Simulation summary

compound, space group, system, theory, result
VCoSi, F-43m, "+2.4% biaxial strain in (001), no Poisson relaxation", LDA, "strain energy 21.77 meV per atom; average in-plane normal stress (+ tensile, − compressive) 11.05 GPa"
GeSe, R-3m, +3.6% shear strain between [1-100] and [11-20], LDA, strain energy 4.069 meV per atom; σ_shear 1.586 GPa
MgHg3S2Te2, R3m, -1% (0001) biaxial strain, PBEsol+D3(BJ), "strain energy 1.533 meV per atom; average in-plane normal stress (+ tensile, − compressive) -0.813 GPa"
InPS4, I-4, uniaxial strain ε = +0.5% along [001], r2SCAN, strain energy 0.028 meV per atom; axial stress under uniaxial loading (tensile positive) 0.072 GPa